Simulation summary

Crystal  Space group  Case  Theory  Remark  Result
HfO2  Pca21  Ti on Hf's site next to interstitial O, charge +2, at a 3-fold site of O, C1 symmetry, local vibrational mode: the highest of 2, mainly a stretch of O-O  DFT (r2SCAN)  -  squared mass-weighted eigenvector weight on the defect's O having the shorter O-O nearest-neighbor distance 0.50; modal KE fraction (O neighbor, 1.46 Å from defect O) 0.47
zinc-blende InP  F-43m  beryllium-oxygen pair (Be_In–O_P), charge 0, C3v symmetry, local vibrational mode: the 8th highest of 8, in a phonon gap  DFT (r2SCAN)  -  fraction of the mode's kinetic energy localized on the defect's O atom 0.74; fraction of the mode's kinetic energy localized on the defect's Be atom 0.05; fractional contribution to the mode's kinetic energy from the largest contributor of 3 indium atoms 2.19 Å from the defect's oxygen 0.05; kinetic energy distribution (KED) fraction for the 2nd most contributing of 3 In atoms located 2.19 Å from the defect O 0.05; KE(In)/KE(mode) for In at 2.19 Å from defect O (3rd highest ratio of 3 such atoms) 0.05; displacement angle θ relative to ⟨111⟩ (defect O) 0 °
zinc-blende SiGe  F-43m  B on Ge's site next to a vacancy of Si, an ordered alloy, charge -1, C3v symmetry, local vibrational mode: the 2nd highest of 3, in a phonon gap  DFT (r2SCAN)  the ground state's spin is unsure; another spin is lower in r2SCAN  fraction of the mode's kinetic energy localized on the defect's B atom 0.40; maximum kinetic energy distribution (KED) fraction among the 3 silicon atoms 2.03 Å from the defect's boron 0.12; squared amplitude of the normalized mass-weighted eigenvector on a Si atom 2.03 Å from the defect B, 2nd largest of 3 such values 0.11; squared amplitude of the normalised mass-weighted eigenvector on a Si atom 2.03 Å from the defect B, 3rd largest of 3 such values 0.11; mode kinetic energy fraction on the top contributor of 3 nearby Ge atoms 0.07; fraction of the mode's kinetic energy on a nearby Ge atom (2nd largest contribution among 3 such atoms) 0.06
A-La2O3  -  silicon-vacancy pair (Si_La–Va_O), charge +3, at a 4-fold site of O, 6-fold site of O and a 4-fold site of O, C1 symmetry, local vibrational mode: the 2nd highest of 4  DFT (r2SCAN)  -  fraction of the mode's kinetic energy localized on the defect's Si atom 0.47; fraction of the mode's kinetic energy on one O atom 1.67 Å from the defect Si atom 0.25; fraction of the mode's kinetic energy on an O atom 1.66 Å from the defect's Si (larger fraction of 2 such atoms) 0.19; proportion of the vibrational mode's kinetic energy carried by an O neighbour 1.66 Å away from the Si of the defect (lesser share of 2 such neighbours) 0.07; angle of the mode eigenvector to the crystallographic c axis at the defect's silicon atom 87 °